First-principles data

## Si2N2O (space group Cmc21, no. 36), boron–nitrogen defect pair (B_Si–N_O), charge state +2, C1 symmetry
HSE06 at r2SCAN's lattice results
remark: the ground state's spin is unsure
N–N bond length at the defect: 1.259 angstrom
smallest bond length r(B–N) at the defect centre: 1.381 angstrom

## GaN, germanium–nitrogen defect pair (Ge_Ga–N_i), defect charge +1, near-Cs geometry, strictly C1
RPBE at r2SCAN's lattice results
N–N bond length at the defect: 1.342 angstrom